First-principles data

At the vdW-DF-cx level, Li substituting for W in WP2 (space group Cmc21) (1 in 12) shows a density of states within about 0.4 eV of the Fermi level of 0.223 states/eV per atom.

According to optB88-vdW, W_Ti in L12 TiCo₃ (space group Pm-3m) (1 out of 8) has a density of states within about 0.4 eV of the Fermi level of 1.283 states/eV per atom and a largest spin moment on one atom of 0.000 μB.

At the DFT-r2SCAN level, Cᵢ⁰ in YbRhIn₅ (space group P4/mmm) (periodic cell with 28 atoms) (remark: doubtful: the average over energy may be far from the value at the Fermi level itself, and can even change the other way) shows a density of states within about 0.4 eV of the Fermi level of 1.016 states/eV per atom.

At the SOGGA level, Sc6Sn2S (space group P-3m1) shows a density of states within about 0.4 eV of the Fermi level of 1.039 states/eV per atom.

At the HSE03 level, Co_Au in body-centered cubic gold (6.25% Co doping) shows a density of states within about 0.4 eV of the Fermi level of 0.268 states/eV per atom, a spin polarisation near the Fermi level of -4.14 %, a net spin moment of the cell of 2.235 μB and a largest spin moment on one atom of 2.135 μB.

At the DFT-r2SCAN level, Mo4MgAl19 (space group C2) (far pair) shows a density of states within about 0.4 eV of the Fermi level of 0.211 states/eV per atom and an interaction energy of the pair (negative for attraction) of 0.096 eV.

At the DFT-r2SCAN level, Zr_Hf in Co₂HfSi₂ (space group I4/mmm) (1 out of 5) shows a density of states within about 0.4 eV of the Fermi level of 0.478 states/eV per atom.

At the AM05 level, W₄CoCuAl₁₀ (space group Pmmm) shows a density of states within about 0.4 eV of the Fermi level of 0.370 states/eV per atom, a spin polarisation near the Fermi level of -41.24 % and a largest spin moment on one atom of 1.397 μB.

According to r2SCAN+SOC, Al_Zn in Sc₄AgZn (space group P4/mmm) (1 out of 4) has a density of states within about 0.4 eV of the Fermi level of 1.248 states/eV per atom.

At the HSE12 level, Sb_Ge (site 4 of 12) in SnGe₆Si (space group Cm) (1 out of 36) shows a density of states within about 0.4 eV of the Fermi level of 0.110 states/eV per atom.

At the DFT-HSE06 level, Se_N in manganese mononitride (space group Fm-3m) (1 out of 16) (remark: not the ground state) shows a density of states within about 0.4 eV of the Fermi level of 0.264 states/eV per atom, a spin polarisation near the Fermi level of 43.72 %, a net spin moment of the cell of 60.74 μB and a largest spin moment on one atom of 3.618 μB.

According to DFT-r2SCAN, Fe_Ni in La₅Ni₂Al (space group Fmmm) (1 out of 8) (remark: doubtful: a missing or small moment may come from starting with too little spin, or none) has a density of states within about 0.4 eV of the Fermi level of 1.033 states/eV per atom.

At the r2SCAN+SOC level, ZrIn₆ (space group Fm-3m) shows a density of states within about 0.4 eV of the Fermi level of 0.521 states/eV per atom.

According to DFT (LDA), In_Mo (site 1 of 3) in V₃Mo₅N₈ (space group P-6m2) (20% In doping) has a density of states within about 0.4 eV of the Fermi level of 0.485 states/eV per atom, a spin polarisation near the Fermi level of 5.54 %, a net spin moment of the cell of 0.665 μB and a largest spin moment on one atom of 0.513 μB.

At the r2SCAN+D3(BJ) level, Sb_Mo in WMoS₂Te₂ (space group P2₁/m) (1 out of 4) shows a density of states within about 0.4 eV of the Fermi level of 0.342 states/eV per atom.

According to DFT-PBEsol, v_Si⁰ in Sc₂Co₂Si (space group C2/m) (periodic cell with 35 atoms) has a density of states within about 0.4 eV of the Fermi level of 0.951 states/eV per atom.